Calculated properties

TASK gives C interstitial near the nitrided SiO2/4H-SiC interface on the polar faces (1.2 Å into the amorphous SiO2 from interface 1, the Si face, (0001), of 4H-SiC against nitrided SiO2, bonded to 1 C + 1 H at charge +2, bonded to 1 C + 1 H + 2 Si at charge -2) (remark: one site in one model; a metastable level in HSE06; the defect moves or rebonds away from this site; the same calculation in HSE06 missed its lab check) a 0/-1 trap level above the valence band edge of 4H-SiC of 2.95 eV and a -1/-2 trap level above the valence band edge of 4H-SiC of 2.64 eV.